PbHgPuBr6 [P312] by r²SCAN+rVV10 -> first-neighbor distance r(Pu–Br) 2.87 Å, first-neighbor distance r(Pb–Br) 3.01 Å, first-neighbor distance r(Hg–Br) 3.08 Å
NaC2O2 [P21/c] by r2SCAN -> atomic volume 12.1 Å^3/atom
C12H8CdN2O3S2 [P-1] by r²SCAN+rVV10 -> elastic stiffness constant C11 41.5 GPa, elastic stiffness constant C12 12.0 GPa, elastic stiffness constant C13 5.4 GPa, elastic stiffness constant C22 39.0 GPa, elastic stiffness constant C23 19.4 GPa, elastic stiffness constant C33 40.3 GPa
TbNi12B6 [R-3m] by r2SCAN -> ε″ (interband, 3 eV) 9.6, ε″ (interband, 5 eV) 8.6
K2Na2NpO4 [C2/m] by r2SCAN -> electron effective mass m_e* along the b direction 0.77 m₀, electron effective mass at 5° from the a axis 0.82 m₀, m_e* (5° from c*) 0.95 m₀
LiCaMoF6 [P42nm] by r²SCAN+U -> first-neighbor distance r(Mo–F) 2.07 Å, first-neighbor distance r(Li–F) 2.09 Å, first-neighbor distance r(Ca–F) 2.21 Å
Zr5NbPd4 [P4/mmm] by r2SCAN -> atomic volume 18.9 Å^3/atom
Sr2NiSbO6 [I4/m] by r²SCAN + spin-orbit coupling -> total spin magnetisation (μ₀M_spin) 0.10 T
CaIr2Ge2 [P4/nmm] by r2SCAN -> atomic volume 18.0 Å^3/atom
K2YNb5O15 [Cmmm] by r2SCAN -> V_zz(K) 1.84 ×10²¹ V/m², η_Q(K) 0.53, K NQCC (absolute value) 2.68 MHz, highest K NQR frequency 1.40 MHz, V_zz(Y) 9.08 ×10²¹ V/m², η_Q(Y) 0.43
Li2Au [Pnma] by r2SCAN -> N(E_F) with SOC 0.29 per eV per atom
Ti3TaRu2 [P4/mmm] by r2SCAN -> N(E_F) with SOC 0.67 per eV per atom, E_coh with spin-orbit coupling 6.16 eV/atom
Tl2PbBr4 [Pbam] by r²SCAN+rVV10 -> V_zz(Tl) 6.43 ×10²¹ V/m², η_Q(Tl) 0.57, V_zz(Pb) 8.20 ×10²¹ V/m², η_Q(Pb) 0.96
TmRu3B2 [P6/mmm] by r2SCAN (remark: metallic, and in good metals electrons carry most of the heat) -> Pugh's ratio B/G 2.15, longitudinal speed of sound 6.08 km/s, shear wave velocity 3.26 km/s, average sound speed v_avg 3.64 km/s, Debye characteristic temperature 462 K, theoretical minimum κ_L 1.3 W/(m K)
Rb2LiAlSb2 [Ibam] by r²SCAN+rVV10 -> calculated smallest direct gap 1.58 eV, calculated E_g^SOC 1.34 eV
lutetium hafnate [C2/m] by r2SCAN -> elastic stiffness constant C44 13.5 GPa, elastic stiffness constant C55 52.7 GPa, elastic stiffness constant C66 45.2 GPa, elastic stiffness constant C15 -17.4 GPa, elastic stiffness constant C25 30.9 GPa, elastic stiffness constant C35 2.0 GPa
Ta4GaC2P [P-6m2] by r2SCAN -> elastic stiffness constant C11 368 GPa, elastic stiffness constant C12 110 GPa, elastic stiffness constant C13 176 GPa, elastic stiffness constant C33 344 GPa, elastic stiffness constant C44 182 GPa
C6H18N2O10Te2V2 [P21/c] by r²SCAN+U+rVV10 shifted to the HSE06 gap -> refractive index n (λ → ∞) 1.87, electronic contribution to the dielectric constant 3.51, n(589 nm) 1.92, optical birefringence (λ → ∞) 0.072, birefringence value (Δn) at λ = 589 nm 0.088, Abbe number V_d 26
Ta5GaP2 [I4/mcm] by r2SCAN -> average Bader volume of Ta 15.2 Å^3, average Bader volume of Ga 17.3 Å^3, average Bader volume of P 16.0 Å^3
Y5SnTe5 [C2/m] by r²SCAN+rVV10 -> barycentre of the filled part of the Te 5s band referenced to the Fermi energy -12.02 eV, 5p orbital population per Te atom (occupied states) 4.6, barycentre of the filled part of the Te 5p band referenced to the Fermi energy -3.64 eV
KAg2OsCl8 [P-1] by r²SCAN+rVV10 -> formation energy per atom -0.92 eV/atom
CrMnAs2 [Pnnm] by r2SCAN (remark: metallic, and in good metals electrons carry most of the heat) -> Pugh's ratio B/G 1.39, longitudinal speed of sound 4.94 km/s, shear wave velocity 2.99 km/s, average sound speed v_avg 3.31 km/s, Debye characteristic temperature 382 K, theoretical minimum κ_L 0.91 W/(m K)
Fe2CrAl [P4mm] by r2SCAN -> 400–700 nm absorption cross section per volume of a sphere in water in the small-particle limit 14 μm²/μm³, 700–1350 nm absorption cross section per volume of a sphere in water in the small-particle limit 3.9 μm²/μm³
cobalt orthovanadate [Cmc21] by r²SCAN+U -> density of states effective mass for electrons 4.9 m₀, conduction band effective density of states N_c at 300 K 2.7e+20 cm^-3, gap to the next-higher conduction band in the same spin channel 0.00 eV, exchange splitting between the conduction band minima of the two spin channels 0.07 eV, hole effective mass m_h* 3.1 m₀, DOS effective mass m*_DOS (holes) 2.1 m₀
VSe3 [P21/m] by r²SCAN+rVV10 -> 3d orbital population per V atom (occupied states) 3.8, barycentre of the filled part of the V 3d band referenced to the Fermi energy -2.26 eV, 4p orbital population per Se atom (occupied states) 4.3, barycentre of the filled part of the Se 4p band referenced to the Fermi energy -3.51 eV
Sc3Cu4Ga2 [C2/m] by r2SCAN -> lightness (L*) 77, CIELAB red-green coordinate a* 5, CIELAB b* 13, chroma C* 14
Sc2Zr [R32] by r2SCAN -> Sc 3d PDOS at E_F (states/eV/Sc atom) 0.89, Zr 4d PDOS at E_F (states/eV/Zr atom) 1.07
C28H20Cl6N4 [P-1] by r²SCAN+rVV10 -> atomic volume 11.2 Å^3/atom
BaPdCuSi2 [I-4m2] by r2SCAN -> B_0 67 GPa
LaCdPO [R-3m] by r2SCAN -> Pugh's ratio B/G 1.85, longitudinal speed of sound 4.92 km/s, shear wave velocity 2.76 km/s, average sound speed v_avg 3.07 km/s, Debye characteristic temperature 334 K, theoretical minimum κ_L 0.78 W/(m K)
BaZr3O4F6 [Fm-3m] by r²SCAN + spin-orbit coupling -> hole-band spin splitting 0.00 meV, valence-band linear Rashba/Dresselhaus spin-splitting coefficient 0.00 eV Å, conduction-band spin splitting 0.00 meV, CB spin-splitting coefficient α 0.00 eV Å
chondrodite Mg5Si2O8F2 by HSE06 -> calculated smallest direct gap 7.02 eV, calculated E_g^SOC 7.02 eV